crystal	symmetry	system	method	magnetic moment [μB/atom]
V2OH2F2	C2/c	sheared by +3.6% between the [010] and [001] axes	optB88-vdW	0.57
IrMn	P4/mmm	sheared by +2.4% between the [110] and [001] axes	DFT-HSE06	0.19